Simulation summary

Compound	Symmetry	Case	Theory	Ionization energy [eV]
ScBN₂	#12	(110) face, 7.8 Å slab	PBE	4.32
Bi₂Sb₄Se₆Te₃	#12	two-dimensional structure, 2L	r2SCAN+D3(BJ)	5.48